First-principles data

r²SCAN+rVV10 gives the (001) rock-salt magnesium sulfide surface (t_film = 7.8 Å) an IP of 5.86 eV.
r²SCAN gives the (010) surface of RbInBr4 (space group P21/c) (3.6 Å film) an IP of 6.60 eV.
HSE gives a sheet of Ge1 S1 Se1 Sn1 (space group Pm) (2-layer) (remark: doubtful) an IP of 4.59 eV.
In experiments on AlAs (F-43m), the ionisation energy is 6 eV. WC gives the (110) facet of aluminum arsenide (AlAs) (t_film = 18.1 Å) an IP of 5.26 eV.